First-principles data

Compound & Symmetry & Theory & ⟨μ$_{spin}$(Mn)⟩ including induced moments [μB] \\
\hline
cesium manganese iodide & P6$_{3}$/mmc, No. 194 & r2SCAN+U+rVV10 & 5 \\
LaMn$_{3}$Ga$_{4}$O$_{12}$ & Im$\bar{3}$, No. 204 & r2SCAN+U & 4 \\